First-principles data

formula; system; theory; remark; log10 of the net rate per site in s⁻¹ at 150 °C, ignoring competing reactions; log10 of the net rate per site in s⁻¹ at 250 °C, ignoring competing reactions; log10 of the net rate per site in s⁻¹ at 350 °C, ignoring competing reactions
amorphous Si3N4 with 4.3 NH2 and 4.3 NH per nm²; "reaction Mo(cht)(CO)3 → Mo(cht)(CO)2* + CO (Mo(cht)(CO)3 = tricarbonyl(cycloheptatriene)molybdenum) at a full inhibitor layer of acetylacetone (enol) (bound by Hacac + NH2* → C5H7O2* + NH3; 3.4 per nm²), 1.16 nm² cell, gas at 10 Pa"; transition-state theory on optB88-vdW//r2SCAN+rVV10; "not checked against measurements; from a constrained structure, not a true saddle; its edge-sharing tetrahedra may be unusually reactive; one patch of a glass that a learned potential made; the final products' energy is unknown; the slab has a lower form; with estimated vibrations"; -68.4; -55.7; -47.0